First-principles data

GaN (gallium nitride), Rh incorporated on the Ga sublattice, charge +1, spin 1/2, about C1 symmetry, nucleus: Ga with 4 N at 1.93 to 1.94 Å, 3.27 Å from the atom with the most spin by PBEsol on HSE06 geometries => ⁶⁹Ga nuclear quadrupole coupling eQV_zz/h 7.93 MHz, N↑ − N↓ in the atom's Voronoi cell 0.014 electrons